1. monoclinic InS (C2/m, monoclinic): r2SCAN electron mass in the lightest direction 0.22 mₑ, electron mass in the heaviest direction 0.94 mₑ, density-of-states mass of the electrons 0.70 mₑ, electrons' distance to the next band at their edge 0.63 eV, electrons' least distance to the next band, among the states near their edge 0.17 eV, hole mass in the lightest direction 0.32 mₑ [expt.: InS (orthorhombic, Pnnm): electron mass = 0.4 m_e]